DFT results

When BAsH₅Br [Cmc2₁] is calculated with r2SCAN+D3(BJ), the onset energy of strong light absorption (abs. coeff. 10/μm) is 5.444 eV, the reflectance at 589 nm is 8.369 %, the RI at 589 nm is 1.814, the imaginary refractive index (589 nm) is 0.000, the RI at 193 nm is 2.329 and the imaginary refractive index (193 nm) is 0.582.